Simulation summary

| Crystal | Symmetry | Method | Remark | Calculated band gap [eV] |
|---|---|---|---|---|
| BaNbRhAs$_{2}$ | I$\bar{4}$m2, No. 119 | DFT-r2SCAN | - | 0.00 |
| Y2IrSe | R-3m | DFT-r2SCAN | - | 0.00 |
| double perovskite Sr$_{2}$YIrO$_{6}$ | P2$_{1}$/c, No. 14 | DFT-r2SCAN | - | 0.00 |
| KTmSiS$_{4}$ | P2$_{1}$, No. 4 | DFT-r2SCAN | 4f levels left out | 3.33 |
| C$_{18}$H$_{46}$Cl$_{2}$N$_{2}$O$_{2}$Si$_{2}$ | P$\bar{1}$, No. 2 | DFT-HSE06 | - | 6.58 |
| La4Sc | R-3m | DFT-r2SCAN | - | 0.00 |
| NpHS | P$\bar{6}$m2, No. 187 | DFT-HSE06 | - | 1.01 |
| Ba3Rh2WO9 | P63/mmc | DFT-HSE06 | - | 3.25 |
| Ca2Ir2ZnSn3 | Cm | DFT-HSE06 | - | 0.00 |
| Ac3CoO6 | Cmc21 | DFT-HSE06 | - | 3.24 |
| SrGa$_{2}$I$_{8}$ | C2/m, No. 12 | DFT-HSE06 | - | 3.26 |
| WPt$_{5}$Cu$_{4}$ | P4/mmm, No. 123 | DFT-r2SCAN | - | 0.00 |
| K$_{3}$PmCl$_{6}$ | P2$_{1}$/c, No. 14 | DFT-HSE06 | 4f levels left out | 6.70 |
| Sr2CuAuP2 | P-6m2 | DFT-HSE06 | - | 0.06 |
| Ba$_{2}$TmPaS$_{6}$ | P2$_{1}$/c, No. 14 | DFT-HSE06 | 4f levels left out | 3.12 |
| TlNiMnSe$_{3}$ | P2$_{1}$/m, No. 11 | DFT-HSE06 | - | 0.00 |
| Ta5Nb6W | Immm | DFT-r2SCAN | - | 0.00 |
| CrZr2S4 | C2/m | DFT-r2SCAN | - | 0.00 |
| MgIn(BO$_{3}$)$_{2}$ | R$\bar{3}$, No. 148 | DFT-HSE06 | - | 0.00 |
| CsKPbF$_{6}$ | P312, No. 149 | DFT-HSE06 | - | 5.85 |
| LiAgInF$_{5}$ | C2/c, No. 15 | DFT-HSE06 | - | 4.10 |
| BaLuCuS$_{3}$ | Cmcm, No. 63 | DFT-HSE06 | - | 2.07 |
| TlOsF$_{6}$ | R$\bar{3}$m, No. 166 | DFT-HSE06 | - | 3.51 |
| Ca2TaWO6 | P21/c | DFT-HSE06 | - | 1.92 |